DFT results

formula & case & method & remark & result \\
\hline
amorphous Ga-Zn mixed oxide with a molar Ga-to-Zn ratio of 5:1 & O atom (bonded to 2 Ga and 1 Zn; 2.98 Å from the defect) at interstitial H (charge +1; as a hydroxyl; nearest metals Ga at 2.4 Å, Zn at 2.4 Å, Ga at 2.6 Å, Ga at 3.1 Å and Ga at 3.2 Å) & r²SCAN & such values missed their lab check; a learned potential made the glass; the sign means little, as η is near 1 & quadrupole coupling C_Q of ¹⁷O -5.01 MHz; field-gradient asymmetry η 0.94 \\
Mo substituting for Si at the coincidence interface of tetragonal MoSi2(110) with two sheets of graphene & substituting for Si 0.6 Å from the interface plane, one antisite atom per 0.71 nm², matched at 4:13 surface cells, rotated by 13.9°, graphene strained by 2.1% and 1.8% & r²SCAN+rVV10 & not checked against measurements; an idealized interface, with no sites tried inside the graphene; the antisite atom relaxes over 1 Å off that site & segregation energy from a substitutional site in bulk MoSi2 (negative if bound) -3.12 eV \\
CCC(ads) → C2(ads) + C(ads) on Ru(10$\bar{1}$1) & - & rev-vdW-DF2 & - & C-C distance in the transition state (breaking bond) 2.01 Å; magnitude of the transition state's imaginary frequency (rigid slab) 311 cm-1; net Bader charge on the adsorbate in the transition state -1.39 e; zero-point correction to the forward barrier -0.06 eV \\
amorphous HfO$_2$ surface with an OH density of 6.7 nm⁻² & reaction MoO2Cl2 → MoO2Cl* + Cl* at a full inhibitor layer of (dimethylamino)trimethylsilane (bound by SiMe3(NMe2) + H* → SiC3H9* + C2H7N; 2.5 per nm²), less one molecule per cell,, at a gas pressure of 10 Pa, in a 1.19 nm² simulation cell & transition-state theory on rev-vdW-DF2//r²SCAN+rVV10 & not checked against measurements; from a constrained structure, not a true saddle; one patch of a glass that a learned potential made; the product can fall back, so it assumes a further step that takes 1 s; with estimated vibrations & log10 of the net rate per site in s⁻¹, ignoring competing reactions (250 °C) -1.0; log10 of the net rate per site in s⁻¹, ignoring competing reactions (400 °C) -3.8; log10 of the net rate per site in s⁻¹, ignoring competing reactions (550 °C) -5.6 \\
amorphous SiO$_2$ surface with an OH density of 4.1 nm⁻² & (benzene)(1,3-cyclohexadiene)ruthenium adsorbed on a full inhibitor layer of bis(dimethylamino)dimethylsilane (bound by SiMe2(NMe2)2 + H* → SiC4H12N* + C2H7N; 2.1 per nm²), at a gas pressure of 10 Pa, in a 1.45 nm² simulation cell & transition-state theory on rev-vdW-DF2//r²SCAN+rVV10 & not checked against measurements; one patch of a glass that a learned potential made; the slab has a lower form; with estimated vibrations & log10 of the equilibrium fractional coverage by the intact molecule, ignoring reactions (250 °C) -8.2 \\
reaction Ta((CH3)3CN)(N(CH3)2)(NH2)* → Ta((CH3)3CN)(N(CH3)2)* + NH2* on N-terminated ε-TaN(10-11) & - & rev-vdW-DF2 & - & Ta-N distance in the transition state (breaking bond) 3.06 Å; magnitude of the transition state's imaginary frequency (rigid slab) 139 cm-1; net Bader charge on the adsorbate in the transition state 0.03 e; zero-point correction to the forward barrier -0.01 eV \\
decomposition of surface-bound MoOCl$_2$ to surface-bound MoCl$_2$ and oxygen adatom on Mo(321) & - & RPBE//rev-vdW-DF2 & - & activation barrier from the adsorbed reactant 0.27 eV \\
perovskite SrTiO3 with 1 Ga for Ti and 1 Ta for Ti in 8 formula units & lowest arrangement found, stress-free, space group R3, pseudocubic axes a ≤ b ≤ c, single domain at 0 K and fixed strain & GGA-PBEsol & the same calculation in r2SCAN+rVV10 missed its lab check; functionals disagree over twofold along one direction; functionals disagree on whether it's polar; the cell is polar, so this may be a frozen ferroelectric's response; omits the quantum motion that keeps real SrTiO3 non-polar & lowest principal static permittivity 140; middle principal static permittivity 163; highest principal static permittivity 163 \\
inward transport of atomic fluorine at the silicon-terminated (111) facet of TiSi$_2$ in the C54 structure & axes a < b < c, the most weakly bound atom of an adsorbed layer of 4.4 F atoms/nm² (3 per cell), with the others left on the surface, from its most stable site on the surface to that up to 2.15 Å deep & RPBE + harmonic transition-state theory on rescaled rev-vdW-DF2 geometries and vibrations & not checked against measurements; the clean surface is partly reconstructed; metastable, as a structure with another adatom moved lies lower; a lower route may have been missed; the saddle leads to a state with another adatom moved & log10 of the rate constant in s⁻¹ (200 °C) -22.2; log10 of the rate constant in s⁻¹ (300 °C) -16.3; log10 of the rate constant in s⁻¹ (400 °C) -12.1 \\
polar orthorhombic (Pca21) Hf0.5Zr0.5O2 with Ga on 12.5% of the cation sites and Ta on 12.5% of the cation sites & stress-free, one quasi-random Hf12Zr12Ga4Ta4O64 cell, single domain, axis 1 the long one and 3 along the polarization as counted from fluorite & GGA-PBEsol & not checked against measurements & piezoelectric constant e31 -3.20 C/m²; piezoelectric constant e32 -2.15 C/m²; piezoelectric constant e15 -0.49 C/m²; piezoelectric constant e24 0.88 C/m² \\
Gd substituting for Hf at the 180° domain wall on (100) in ferroelectric orthorhombic (Pca2_1) HfO$_2$ & tetragonal mode preserved across the wall, polar layers in registry, charge state -1, defect at (0, 0, 0) in the nonpolar parent cell, one defect per 51 Å² of wall & r²SCAN on r²SCAN+rVV10 geometries & not checked against measurements; the fixed cell favours places midway through a step; uncorrected for its images' field, which can attract the wall & binding energy to the wall (positive if they attract) 0.102 eV \\
initially bare Al(111), after adsorbing 3.6 O per nm² & 0.83 nm² cell & r²SCAN+rVV10 & from a provisional projection & mean O-Al ICOHP (added O bonded to 3 Al, in an fcc hollow) -5.18 eV; mean O-Al bond order ICOBI (added O bonded to 3 Al, in an fcc hollow) 0.50 \\
aqueous cleavage of the Si-C bond of Si(OH)3-C≡CH (a cluster model of a low-k film, as made or after a plasma) by acid hydrolysis with H3O⁺ & 1 M etchant, 3 more waters treated explicitly, associative channel & ωB97M-V/SMD//B3LYP-D4 & this method missed its lab check; the change with temperature is unreliable; probably too high, as the hydronium must stay beside the bond & Gibbs energy barrier at 80 °C (largest rise from the reactants or any minimum reached first) 161.3 kJ/mol; log10 of the Eyring rate per bond in s⁻¹ (80 °C, 1 mol/L of etchant) -11.0; Gibbs energy barrier at 160 °C (largest rise from the reactants or any minimum reached first) 178.3 kJ/mol; log10 of the Eyring rate per bond in s⁻¹ (160 °C, 1 mol/L of etchant) -8.5 \\
amorphous In-Ga-Zn oxide (In:Ga:Zn = 4:2:3) & In atom (bonded to 5 O; 3.95 Å from the defect) at an O vacancy (charge +2; the missing O was bonded to 2 In, 1 Ga and 1 Zn; nearest metals In at 2.0 Å, Zn at 2.3 Å, Ga at 2.3 Å, In at 2.7 Å and In at 3.4 Å) & LAK on r²SCAN geometries & such values missed their lab check, which had only other elements; a learned potential made the glass; the structure isn't a minimum in HSE06 & quadrupole coupling C_Q of ¹¹⁵In 194 MHz \\
gaseous Mo(allyl)(CO)2 & name: (allyl)dicarbonylmolybdenum & ωB97M-V//ωB97X-D3(BJ) & not checked against measurements & anion vertical detachment energy 2.01 eV \\
Cl-covered Ge(111) & reaction Ge2H6(g) + Cl* → GeH3* + GeH3Cl(g) (exchange with a surface group; the two bonds swap partners) at a surface Ge atom, 1.25 nm² cell & HSE06-D3(BJ)//r²SCAN+rVV10 & not checked against measurements & reaction energy (from the separated reactants to the separated products) -0.47 eV \\
one added water molecule (whole or as two hydroxyls) in amorphous In-Ga-Zn oxide (In:Ga:Zn = 3:1:1) & at a site beside a void where it rests at charge 0 as two hydroxyls, with O bonded to Ga at 1.89 Å, In at 2.23 Å, and O bonded to Ga at 1.97 Å, In at 2.23 Å & DD-PBE0 & a learned potential made the glass; not checked against measurements, and a related check on crystals missed; one site in one model & energy as two hydroxyls less that as the whole molecule -0.29 eV \\
c-boron nitride & C at the N position complexed with a N vacancy (C$_{\mathrm{N}}$–V$_{\mathrm{N}}$), charge +2, atom: C with 4 B at 1.48 to 1.64 Å, part of the defect & r²SCAN & - & Bader charge of C (ground state) -2.45 e \\
amorphous WO$_3$ surface bearing 4.1 OH groups per square nanometer, a model of the native oxide on W metal & aniline adsorbed, lateral cell area: 1.46 nm² & HSE06-D3(BJ)//r²SCAN+rVV10 & not checked against measurements; one patch of a glass that a learned potential made & molecular adsorption energy (negative if bound) -1.11 eV \\
[Cu(C$_3$H$_{10}$N$_2$)(H$_2$O)$_3$]²⁺ in aqueous solution & square pyramidal, doublet, ligand bound by 2 amine N; ligand, in any protonation state: 1,3-diaminopropane & ωB97M-V/SMD//B3LYP-D4 with 12 explicit outer waters & - & total intrinsic atomic orbital charge on the outer waters 0.51 e \\
breakup of the free negative ion GeCl$_2$Br$_2$⁻ into GeClBr$_2$⁻ and Cl fragments & - & ωB97M-V//ωB97X-D3(BJ) & not checked against measurements & dissociation energy at 0 K 1.99 eV \\
gas-phase reaction MoH2Cp2 + Si(OH)(NH2)3 → MoH(OSi(NH2)3)Cp2 + H2 & second reactant: a molecular model of a silanol on nitride; surface modeled: silicon nitride & ωB97X-D3(BJ) & - & Mo-H distance (reacting bond in the first reactant) 1.67 Å; Mo-H Mayer bond order (reacting bond in the first reactant) 0.84; Hirshfeld charge on the Mo in the first reactant 0.35 e; H-O distance (reacting bond in the second reactant) 0.96 Å; H-O Mayer bond order (reacting bond in the second reactant) 0.94 \\
vitreous Si$_2$N$_2$O & reaction Si-N + H2 → Si-H + H-N of one molecule with one Si-N bond, at the bond with the lowest-energy activated complex found & rev-vdW-DF2 on r²SCAN+rVV10 geometries & barely checked against measurements; a learned potential made the glass; probably about 0.2 eV too low, to judge by coupled cluster on molecules & activation barrier (from the molecule's lowest state beside the bond) 0.62 eV \\
gaseous SnMe3I & name: iodotrimethyltin & binary-encounter-Bethe (BEB) theory on Hartree-Fock orbitals with an ωB97M-V threshold & not checked against measurements & peak total electron-impact ionization cross section 18.4 Å²; electron energy at the peak of the ionization cross section 62 eV \\